{"formula": "GaZr2Si", "sg": "Amm2, orthorhombic", "xc": "DFT (r2SCAN)", "single-crystal elastic constant C11 [GPa]": 244, "single-crystal elastic constant C12 [GPa]": 103, "single-crystal elastic constant C13 [GPa]": 55.5, "single-crystal elastic constant C22 [GPa]": 207, "single-crystal elastic constant C23 [GPa]": 71.3, "single-crystal elastic constant C33 [GPa]": 307}
{"formula": "Zr4SiC3", "sg": "P63/mmc, hexagonal", "xc": "DFT (r2SCAN)", "single-crystal elastic constant C11 [GPa]": 361, "single-crystal elastic constant C12 [GPa]": 94.9, "single-crystal elastic constant C13 [GPa]": 108, "single-crystal elastic constant C33 [GPa]": 335, "single-crystal elastic constant C44 [GPa]": 145}
{"formula": "AuFe2MnN", "sg": "P4/mmm, tetragonal", "xc": "DFT (r2SCAN)", "single-crystal elastic constant C11 [GPa]": 313, "single-crystal elastic constant C12 [GPa]": 173, "single-crystal elastic constant C13 [GPa]": 103, "single-crystal elastic constant C33 [GPa]": 295, "single-crystal elastic constant C44 [GPa]": 29.3, "single-crystal elastic constant C66 [GPa]": 87.6}
{"formula": "ZnRh3La2Ge4", "sg": "P-4m2, tetragonal", "xc": "DFT (r2SCAN)", "single-crystal elastic constant C11 [GPa]": 179, "single-crystal elastic constant C12 [GPa]": 82.6, "single-crystal elastic constant C13 [GPa]": 106, "single-crystal elastic constant C33 [GPa]": 169, "single-crystal elastic constant C44 [GPa]": 42.9, "single-crystal elastic constant C66 [GPa]": 16.0}
{"formula": "C18H32N8O2", "sg": "P-1, triclinic", "xc": "r2SCAN+rVV10", "single-crystal elastic constant C11 [GPa]": 23.9, "single-crystal elastic constant C12 [GPa]": 10.2, "single-crystal elastic constant C13 [GPa]": 14.6, "single-crystal elastic constant C22 [GPa]": 18.1, "single-crystal elastic constant C23 [GPa]": 7.1, "single-crystal elastic constant C33 [GPa]": 32.8}
{"formula": "C11H12ClFN2O2", "sg": "P-1", "xc": "r2SCAN+rVV10", "single-crystal elastic constant C24 [GPa]": -2.0, "single-crystal elastic constant C25 [GPa]": 3.4, "single-crystal elastic constant C26 [GPa]": -10.3, "single-crystal elastic constant C34 [GPa]": 0.4, "single-crystal elastic constant C35 [GPa]": 8.0, "single-crystal elastic constant C36 [GPa]": -0.9}
{"formula": "C16H12N2S2", "sg": "P21/m, monoclinic", "xc": "r2SCAN+rVV10", "single-crystal elastic constant C11 [GPa]": 27.7, "single-crystal elastic constant C12 [GPa]": 6.8, "single-crystal elastic constant C13 [GPa]": 18.6, "single-crystal elastic constant C22 [GPa]": 33.7, "single-crystal elastic constant C23 [GPa]": 6.4, "single-crystal elastic constant C33 [GPa]": 21.8}
{"formula": "Ga3Zn4PdSr2", "sg": "P-4m2, tetragonal", "xc": "DFT (r2SCAN)", "single-crystal elastic constant C11 [GPa]": 112, "single-crystal elastic constant C12 [GPa]": 26.0, "single-crystal elastic constant C13 [GPa]": 51.4, "single-crystal elastic constant C33 [GPa]": 97.8, "single-crystal elastic constant C44 [GPa]": 27.4, "single-crystal elastic constant C66 [GPa]": 22.4}